NiO2F (No. 20)
functional: HSE06
V/N: 9.7 Å³ per atom

PdSe5SF2 (No. 1)
functional: r2SCAN+rVV10
V/N: 21.7 Å³ per atom